Computed values

Compound & Symmetry & Case & Functional & Remark & Substitution energy [eV] \\
\hline
In$_{2}$Al$_{4}$N$_{5}$As & P3m1, No. 156 & zinc incorporated on the indium sublattice (Zn$_{In}$) (site 1 of 2), substituted fraction x = 1/6 & PBEsol & - & -0.96 \\
Sc$_{6}$Cu$_{5}$Zn & Cmmm, No. 65 & hafnium incorporated on the scandium sublattice (Hf$_{Sc}$) (next to 7 Cu, 6 Sc and 1 Zn), substituted fraction x = 1/18 & PBEsol & - & 0.41 \\
Ir$_{2}$Ga$_{9}$ & Pc, No. 7 & germanium incorporated on the gallium sublattice (Ge$_{Ga}$) (site 4 of 9), substituted fraction x = 1/36 & PET-OMat-S (machine-learned potential) & - & 0.24 \\
Hf$_{2}$Zr$_{2}$NbN$_{5}$ & C2, No. 5 & sodium incorporated on the zirconium sublattice (Na$_{Zr}$) (site 1 of 2), substituted fraction x = 1/6 & rev-vdW-DF2 & doubtful: it includes the strain energy of another functional's geometry & 2.00 \\
V$_{7}$Al & R$\bar{3}$m, No. 166 & silicon incorporated on the aluminum sublattice (Si$_{Al}$), substituted fraction x = 1/4 & r2SCAN & - & -0.75 \\
Mg$_{2}$ScZn & P4mm, No. 99 & aluminum incorporated on the zinc sublattice (Al$_{Zn}$), substituted fraction x = 1/8 & PBEsol & - & 0.09 \\
SbAsTe$_{3}$ & C2/m, No. 12 & silicon incorporated on the antimony sublattice (Si$_{Sb}$), substituted fraction x = 1/6 & rVV10 & - & 0.79 \\
Sn3Ge4Si3 & Imm2 & Ga substituting for Sn (site 2 of 3), 1 in 9 & PBEsol & - & -0.07 \\
CsMg2Cd2As3 & Pmmm & Hg substituting for Cd, 1 in 8 & PET-OMat-S (machine-learned potential) & - & 0.45 \\
ordered NbWS$_{2.5}$Te$_{1.5}$ & Pm, No. 6 & tantalum incorporated on the niobium sublattice (Ta$_{Nb}$) (4-fold site), substituted fraction x = 1/4 & rev-vdW-DF2 & - & 0.05 \\
K$_{2}$MgH$_{4}$Cr$_{2}$O$_{10}$ & P$\bar{1}$, No. 2 & tungsten incorporated on the chromium sublattice (W$_{Cr}$), substituted fraction x = 1/6 & HSE06 & - & -2.62 \\
MnFe$_{2}$Co$_{3}$Ni$_{6}$ & P2/m, No. 10 & silver incorporated on the iron sublattice (Ag$_{Fe}$), substituted fraction x = 1/4 & MACE-MPA-0 (machine-learned potential) & - & 1.49 \\